Calculations on the insertion reaction NbF₅ + SiF₂ → Nb(SiF₃)F₄ in the gas phase with PBE0-D3(BJ)//ωB97X-D3(BJ) (remark: the same calculation in ωB97M-V missed its lab check on transition metals' reaction enthalpies) yield a 298 K reaction enthalpy of -120.8 kJ/mol.

Calculations on hexagonal NaHg₂ (P6/mmm, No. 191) (r²SCAN geometry) with PBEsol + Boltzmann transport with a constant mean free path (remark: the same calculation in r2SCAN missed its lab check; the lattice has imaginary phonons at 295 K in one or more functionals; a component's sign depends on the scattering that is assumed) yield an ordinary low-field Hall coefficient RH for B ∥ a at 295 K (negative for electrons) of -0.654 ×10⁻¹⁰ m³/C, an ordinary part of the weak-field Hall coefficient at 295 K for H//c (RH < 0 if electron-like) of 0.660 ×10⁻¹⁰ m³/C and an ordinary RH at 295 K (low-field limit, directional average, negative if electron-like) of -0.216 ×10⁻¹⁰ m³/C.

With RPBE//rev-vdW-DF2, we obtain for CH₃CH₂O adsorbed on Rh(111) with an Cl precoverage of 6.0 nm⁻² (slab cell with a surface area of 1.01 nm²) (remark: the same calculation in rev-vdW-DF2 missed its lab check on clean surfaces) an E_f [CH₄(g)/H₂O(g)/H₂(g) reference] of 2.82 eV and an adsorption energy relative to that on the clean surface (positive = destabilized) of 0.49 eV.

Calculations on a hydroxyl's H at an O vacancy holding two H (charge +2) in amorphous oxide with a metal composition of In:Ga:Zn = 5:1:6 with LAK on r²SCAN geometries (remark: such values missed their lab check, which had only other elements; a learned potential made the glass; some sites include a lasting rearrangement of the glass) yield a mean abs(C_Q) for ²H over 4 sites of 0.151 MHz, a smallest absolute ²H quadrupole coupling constant C_Q among 4 sites of 0.106 MHz, a ²H quadrupole coupling e²qQ/h (C_Q), largest magnitude among 4 sites of 0.177 MHz and a SD (1σ) of abs(C_Q) for ²H over 4 sites of 0.031 MHz.

Calculations on H₂* → 2 H* on CH₂CHCH₂-precovered Ir(111) (1.9 CH₂CHCH₂/nm²) (slab cell with a surface area of 1.03 nm²) with optB88-vdW//rev-vdW-DF2 (remark: not checked against measurements) yield a reaction energy with each species adsorbed separately of -0.73 eV.

With PBEsol, we obtain for a missing gallium atom next to silicon at the gallium position in zinc-blende GaAs (in the most stable geometry along its diffusion pathway) (remark: the same calculation in r2SCAN missed its lab check) a relaxation volume for q = -2, EF at the VBM of -23.1 Å3 and a trace of the relaxation volume tensor for q = -2, EF at the CBM of -57.4 Å3.

Calculations on oxygen interstitial close to the amorphous Al₂O₃/amorphous InGaZn₄O₇ interface (d = 2.5 Å from interface 2 into a-InGaZn₄O₇, bonding: 3 In (q = 0), 3 In (q = -2)) with HSE06 (remark: one site in one model; a metastable level; the glass itself may hold the carrier; includes a wider rearrangement of the stack; not converged with the cell's size; this method missed its lab check) yield a trap energy ET − EV for the -1/-2 transition, with respect to the a-InGaZn₄O₇ valence band of 1.52 eV, a CTL (-1/-2) depth below the a-InGaZn₄O₇ CBM of 0.95 eV, a trap energy ET − EV for the -1/-2 transition, with respect to the a-Al₂O₃ valence band of 1.69 eV and a CTL (-1/-2) depth below the a-Al₂O₃ CBM of 3.75 eV.

With PBEsol on HSE06 geometries, we obtain for a zinc-on-gallium antisite next to a gallium-on-zinc antisite in monoclinic InGaZnO₄ (P2/m, No. 10) (Ga and Zn ordered in rows, charge +1, spin 1/2, about C1 symmetry, nucleus: Ga with 4 O at 1.86 to 1.90 Å, part of the defect, 4.17 Å from the atom with the most spin) (remark: the isotropic part lacks core polarization) a Fermi contact term for ⁶⁹Ga of -2.65 MHz and a Ga-69 dipolar hyperfine constant A_dip (A∥ = A_iso + 2A_dip) of 0.14 MHz.